First-principles data

## adsorbed NH3 + adsorbed I → adsorbed NH2 + adsorbed HI on Al-terminated NiAl(100)
harmonic transition-state theory on rev-vdW-DF2 results
remark: this method missed its lab check on barriers; no saddle, and the path may rise further
log10 of the forward rate constant in site⁻¹ s⁻¹ at 200 °C and unit coverages: -6.1
log10 of the forward rate constant in site⁻¹ s⁻¹ at 300 °C and unit coverages: -2.6
log10 of the forward rate constant in site⁻¹ s⁻¹ at 400 °C and unit coverages: -0.1
log10 of the reverse rate constant in s⁻¹ at 300 °C, per site at unit coverages: 8.8

## monoclinic gallia, vacancy-S pair (V_O–S_O), at the global minimum of its migration energy profile
r2SCAN results
remark: a rival form or path lies close; not checked against measurements
minimum principal component of the elastic dipole tensor for q = 0 (positive = expansive): 1.6 eV
intermediate eigenvalue of the elastic dipole tensor in charge state 0 (positive for lattice expansion): 7.6 eV
P1 in the 0 charge state (elastic dipole principal values ordered P1 ≥ P2 ≥ P3, positive for dilatation of the crystal): 14.7 eV

## amorphous gallium zinc oxide with an atomic Ga:Zn ratio of 1:1, Ga atom (neighbours O at 1.93, 1.94, 1.99 and 2.11 Å; H at 1.55 Å; nearest metal Ga at 2.83 Å; 1.55 Å from the defect) at interstitial H (charge -1; as H on metal; nearest metals Ga at 1.5 Å, Zn at 2.1 Å, Ga at 2.7 Å, Zn at 2.9 Å and Ga at 3.1 Å)
LAK on r2SCAN geometries results
remark: such values missed their lab check; a learned potential made the glass; usually not the lowest form at this charge
⁷¹Ga NMR quadrupolar coupling parameter C_Q: -35.9 MHz
asymmetry parameter of the nuclear quadrupole interaction: 0.27

## α-quartz silicon dioxide, Cu-Al pair (Cu_i–Al_Si), C1 geometry, q = +1
PBEsol at r2SCAN's lattice results
average distance between the defect Al atom and 2 neighboring O atoms: 1.692 Å

## gaseous InCl2(NSi2H6), name: dichloro(disilylamido)indium
G0W0@ωB97X-D3(BJ)//ωB97X-D3(BJ) results
remark: not checked against measurements
negative of the energy of occupied level 2 relative to vacuum, counted from the highest, degenerate levels grouped: 11.5 eV
negative of the energy of occupied level 3 relative to vacuum, counted from the highest, degenerate levels grouped: 11.8 eV
negative of the energy of occupied level 4 relative to vacuum, counted from the highest, degenerate levels grouped: 12.3 eV
negative of the energy of occupied level 5 relative to vacuum, counted from the highest, degenerate levels grouped: 12.4 eV
negative of the energy of occupied level 6 relative to vacuum, counted from the highest, degenerate levels grouped: 12.7 eV
negative of the energy of occupied level 7 relative to vacuum, counted from the highest, degenerate levels grouped: 12.8 eV

## Si DB (N_3 back-bonds) with added Br, Si3N4 on polar GaN, near-interface, 1.0 Å deep in a-Si3N4 on N-face GaN (000-1), interface 2
TASK results
remark: one site in one model; a lower structure may be missing; the defect moves or rebonds away from this site; the same calculation in HSE06 missed its lab check
(+1/0) charge transition level above the VBM of GaN: 1.27 eV

## one niobium atom incorporated in MnP-type RhSi at the rhodium lattice site 3.3 Å below the (011) surface terminated by silicon, lattice parameters b < a < c
RPBE on rescaled rev-vdW-DF2 geometries results
remark: the same calculation in rev-vdW-DF2 missed its lab check on pure metals
substitution energy of Nb for Rh relative to bulk Nb and bulk Rh: 1.64 eV

## zirconium monocarbide (ZrC) in Fm-3m, no. 225, fully relaxed (001)[110] shear deformation
r2SCAN results
Cauchy shear stress at 1.4% shear strain: 2.29 GPa
Cauchy shear stress at 3.5% shear strain: 5.73 GPa
Cauchy shear stress at 7% shear strain: 11.4 GPa
Cauchy shear stress at 10.5% shear strain: 16.6 GPa
Cauchy shear stress at 14% shear strain: 21.1 GPa
Cauchy shear stress at 17.5% shear strain: 24.9 GPa

## HI* → H* + I* bond scission on Si-terminated TaSi2 (10-12) pre-covered with 6.5 I nm⁻², surface cell area 1.53 nm²
RPBE//rev-vdW-DF2 results
remark: the surface itself rearranges; an adsorbed state may be short-lived; the barrier may be too high, as the path starts above the reactants' lowest state; the layer rearranges into a higher form than its reference, and a lower one may exist; the search may have missed a lower arrangement of the layer
activation barrier relative to the adsorbed reactant: 1.56 eV

## hydroxylated α-Al2O3(0001) surface with 15.3 bridging OH groups per nm², band of the rock of CH3 bonded to Si (mixed with the antisymmetric Si-C stretch of CH3 bonded to Si; the 3rd highest in wavenumber of 3 such; one mode per cell) at the reacting site before the step O-SiMe3* + ZnEt2 → O-ZnEt* + SiMe3Et (earlier: SiMe3(NMe2) binds at O-H and loses NMe2 as HNMe2), cell area 1.4 nm²
PBEsol results
remark: not checked against measurements; rough, from few k-points
absolute IR intensity A per cell (E ∥ surface, both directions summed): 25 km/mol

## hydroxylated monoclinic HfO2 (-111) with terminal and bridging OH densities of 2.3 and 2.3 nm⁻² respectively, reaction O-H* + SiH4 → O-SiH3* + H2 (first ligand exchange), 1.31 nm² supercell
rev-vdW-DF2//r2SCAN+rVV10 results
remark: not checked against measurements
reactant adsorption energy (negative if bound): -0.23 eV
reaction energy from separated reactants to separated products: -1.00 eV
energy of the separated products relative to the separated reactants for the best site identified: -0.96 eV
reaction energy ΔEr before product desorption, referenced to the separated reactants: -1.04 eV
desorption energy E_des of the gaseous product: 0.04 eV

## ordered AlSb0.125As0.875 in F-43m, no. 216, S atom occupying an As lattice site, ordered alloy, 24g, 4 Al first neighbours averaging 2.47 Å, elemental-reservoir limit with zero chemical potential offsets
rev-vdW-DF2 with HSE06 band edges results
remark: not checked against measurements
defect formation energy E^f for a mid-gap Fermi level: -0.62 eV
q minimizing the formation energy E_f(q) at EF = Eg/2 above the VBM: 1 e